Computed values

| Compound | Space group | Case | Theory | ΔH_f [eV atom⁻¹] | observed |
|---|---|---|---|---|---|
| Al8Ca3O16Zr | Cm, No. 8 | - | r2SCAN | -3.22 | - |
| Bi2Ge2O7 | C2/m, No. 12 | - | r2SCAN | -1.58 | - |
| NbSnTi2 | Cmcm, No. 63 | - | r2SCAN | -0.36 | - |
| Ag2CdS2Se2Sn | Pc, No. 7 | - | r²SCAN+rVV10 | -0.41 | - |
| CuFNbO3 | P-1, No. 2 | - | r2SCAN | -2.26 | - |
| Sc31WAg32 | Im-3m | - | r2SCAN | -0.22 | - |
| In2VTe4 | P-3m1 | - | r²SCAN+rVV10 | -0.49 | - |
| Bi3LiS5 | C2/m, No. 12 | - | r²SCAN+rVV10 | -0.64 | - |
| AlN3SiSr | Cc, No. 9 | - | HSE06 | -1.33 | - |
| Hf3Li4S8 | R-3m, No. 166 | - | r²SCAN+rVV10 | -1.69 | - |
| ordered Ga0.8Al0.2N | I-4m2, No. 119 | - | r2SCAN | -0.84 | - |
| BiCl4Cs | C2/c, No. 15 | - | r²SCAN+rVV10 | -1.64 | - |
| Ag2ZrTe3 | C2/m | - | r2SCAN | -0.58 | - |
| O4PY | P2_1/c, No. 14 | - | r2SCAN | -3.26 | - |
| Ba8Ge7O21(SO3) | P1 | - | HSE06 | -2.30 | - |
| AuScSi | P-6m2, No. 187 | - | r2SCAN | -0.81 | - |
| Se2V | R3m, No. 160 | - | r²SCAN+rVV10 | -0.85 | - |
| Co24CS32 | R-3m | no spin | r2SCAN | -0.41 | - |
| wurtzite MgTe | P6_3mc, No. 186 | - | r2SCAN | -1.06 | formation enthalpy = -209.3 kJ/mol (wurtzite, 298 K) |
| hexagonal Al4C4Si | - | - | r²SCAN+rVV10 | -0.20 | - |
| ordered Tl3Te1.5S0.5 | C2/m, No. 12 | - | r2SCAN | -0.33 | - |
| Bi2NiO6 | P42/mnm | - | r²SCAN+U | -1.06 | - |
| SrIrIn4 | Pmma | - | r²SCAN+rVV10 | -0.48 | - |
| Ca3Ga2Ir2 | Pbcm, No. 57 | - | r2SCAN | -0.65 | - |